hydrogenated amorphous silicon nitride (SiN:H) with 20% H (modelled as Si44N62H26), reaction Si-N + HF → Si-F + H-N of one molecule with one Si-N bond, mean over 3 typical bonds; r2SCAN on r2SCAN+rVV10 geometries (remark: barely checked against measurements; the glass is a bond-switching model; probably about 0.2 eV too low, to judge by coupled cluster on molecules; many such bonds gave no path; at some sites the attacked bond doesn't fully break; at some sites a higher saddle may lie on the way); reaction barrier measured from the free molecule and the empty glass: 0.90 eV; activation energy E_a from the lowest-energy pre-reaction state at the bond: 1.00 eV
amorphous SiO₂ surface with an OH density of 4.1 nm⁻², reaction O-[C6H15Si]* + HfCl4 → O-HfCl3* + [C6H15Si]Cl at a full inhibitor layer of butyl(dimethylamino)dimethylsilane (bound by SiMe2(nBu)(NMe2) + H* → SiC6H15* + C2H7N; 2.1 per nm²), less one molecule per cell,, 1.45 nm² supercell; ωB97M-V//r2SCAN+rVV10 (remark: not checked against measurements; one patch of a glass that a learned potential made; the slab has a lower form); transition-state energy referenced to the reactants at infinite separation: 0.43 eV; transition-state energy relative to the adsorbed state: 1.45 eV; final-state energy with products adsorbed, relative to reactants at infinite separation: -0.68 eV; overall reaction energy, separated reactants to separated products: -0.07 eV
amorphous silicon oxycarbide with 9% C and no H (modelled as Si42C10O64), reaction Si-O + NH3 → Si-NH2 + H-O of one molecule with one Si-O bond, at one 1.61 Å bond picked as typical, with the attacked Si bonded to 4 O, and the leaving O to 2 Si at an angle of 122° to the bond; r2SCAN on r2SCAN+rVV10 geometries (remark: barely checked against measurements; the glass is a bond-switching model; probably about 0.2 eV too low, to judge by coupled cluster on molecules); reaction barrier measured from the free molecule and the empty glass: 1.78 eV; activation energy E_a from the lowest-energy pre-reaction state at the bond: 1.93 eV
amorphous Al₂O₃ surface with an OH density of 7.2 nm⁻², reaction O-H* + MoCl5 → O-MoCl4* + HCl at a full inhibitor layer of butyl(dimethylamino)dimethylsilane (bound by SiMe2(nBu)(NMe2) + H* → SiC6H15* + C2H7N; 2.7 per nm²), less one molecule per cell,, 1.11 nm² supercell; optB88-vdW//r2SCAN+rVV10 (remark: not checked against measurements; an unconfirmed saddle; one patch of a glass that a learned potential made; the reference layer relaxed to a lower form; the slab has a lower form); transition-state energy referenced to the reactants at infinite separation: -0.15 eV; transition-state energy relative to the adsorbed state: 1.13 eV; change in transition-state energy on inhibition, inhibited minus uninhibited, most favourable site on each surface: 1.08 eV
amorphous HfO2 with 6.7 OH per nm², reaction Hf(NMe2)4 → HfC8H24N4(H)* (in which the surface's O-H bond parts, with what it took from the surface in brackets; Hf(NMe2)4 = tetrakis(dimethylamido)hafnium) at a full inhibitor layer of 1,3-dimethylimidazol-2-ylidene (bound by IMe + H* → C5H9N2*; 0.8 per nm²), 1.19 nm² cell; HSE06-D3(BJ)//r2SCAN+rVV10 (remark: not checked against measurements; one patch of a glass that a learned potential made); transition-state energy referenced to the reactants at infinite separation: -1.42 eV; change in transition-state energy on inhibition, inhibited minus uninhibited, most favourable site on each surface: 1.05 eV
clean 2×1-reconstructed Si(001) surface containing rebonded SB steps, reaction GeCl2(g) → GeCl2* (addition to dangling bonds; the Ge atom bridges the two sites) at the two atoms of the upper terrace's last dimer (bare Si and bare Si), 4.73 nm² surface cell; HSE06-D3(BJ)//r2SCAN+rVV10 (remark: r2SCAN+rVV10 missed its lab check on barriers; a lower path may exist; other bonds change too; the steps were kept buckled, though a level form with spins is lower in some methods); apparent barrier referenced to separated reactants: -1.19 eV; E_a,rev: 0.62 eV
bare (0001) face of ruthenium, reaction Ru(chd)(CO)3 → Ru(chd)(CO)2* + CO* (Ru(chd)(CO)3 = tricarbonyl(1,3-cyclohexadiene)ruthenium) at a full inhibitor layer of butanal (bound by butanal → C4H7O* + ½ H2; 3.8 per nm²), 1.57 nm² supercell; rev-vdW-DF2//r2SCAN+rVV10 (remark: not checked against measurements; an unconfirmed saddle); transition-state energy referenced to the reactants at infinite separation: 0.71 eV; transition-state energy relative to the adsorbed state: 1.33 eV; change in transition-state energy on inhibition, inhibited minus uninhibited, most favourable site on each surface: 4.14 eV
amorphous TiO2 with 4.1 OH per nm², carrying the product of O-H* + Ru(EtCp)2 → O-Ru(EtCp)* + EtCpH, reaction Ru(EtCp)* + H2 → RuH* + EtCpH, 1.46 nm² cell; rev-vdW-DF2//r2SCAN+rVV10 (remark: not checked against measurements; a lower path may exist; one patch of a glass that a learned potential made; the saddle may be that of another motion); transition-state energy referenced to the reactants at infinite separation: 3.64 eV
bare TiN(100), reaction Ru(tmm)(CO)3 → Ru(tmm)(CO)2* + CO* (Ru(tmm)(CO)3 = tricarbonyl(trimethylenemethane)ruthenium) at a full inhibitor layer of pyrrole (bound by pyrrole → C4H4N* + ½ H2; 3.9 per nm²), 1.78 nm² cell; rev-vdW-DF2//r2SCAN+rVV10 (remark: not checked against measurements; from a constrained structure, not a true saddle; the inhibitors move aside, over an unknown barrier); transition-state energy referenced to the reactants at infinite separation: 1.22 eV; change in transition-state energy on inhibition, inhibited minus uninhibited, most favourable site on each surface: 1.52 eV
bare (110) face of tungsten, reaction MoF6 → MoF5* + F* at a full inhibitor layer of aniline (bound by aniline → C6H6N* + ½ H2; 2.0 per nm²), less one molecule per cell,, 1.48 nm² supercell; optB88-vdW//r2SCAN+rVV10 (remark: not checked against measurements; from a constrained structure, not a true saddle; other bonds change too); transition-state energy referenced to the reactants at infinite separation: -4.05 eV; change in transition-state energy on inhibition, inhibited minus uninhibited, most favourable site on each surface: -1.34 eV
amorphous HfSiO4, reaction Si-O + H2 → Si-H + H-O of one molecule with one Si-O bond, at one 1.62 Å bond picked as typical, with the attacked Si bonded to 4 O, and the leaving O to 2 Si at an angle of 133° to the bond; PBE0-D3(BJ) on r2SCAN+rVV10 geometries (remark: barely checked against measurements; a learned potential made the glass; probably about 0.2 eV too low, to judge by coupled cluster on molecules; the search is unsure in glasses with a metal); reaction barrier measured from the free molecule and the empty glass: 2.55 eV; activation energy E_a from the lowest-energy pre-reaction state at the bond: 2.66 eV
NH₂/NH-terminated amorphous Si₃N₄ (4.3 NH₂/nm², 4.3 NH/nm²), reaction [C5H7O2]* + Mo(NtBu)2(NMe2)2 → NMe2* + [C5H7O2]Mo(NtBu)2(NMe2) (Mo(NtBu)2(NMe2)2 = bis(tert-butylimido)bis(dimethylamido)molybdenum) at a full inhibitor layer of acetylacetone (enol) (bound by Hacac + NH2* → C5H7O2* + NH3; 3.4 per nm²), less one molecule per cell,, 1.16 nm² supercell; rev-vdW-DF2//r2SCAN+rVV10 (remark: not checked against measurements; from a constrained structure, not a true saddle; its edge-sharing tetrahedra may be unusually reactive; one patch of a glass that a learned potential made; the slab has a lower form); transition-state energy referenced to the reactants at infinite separation: 3.73 eV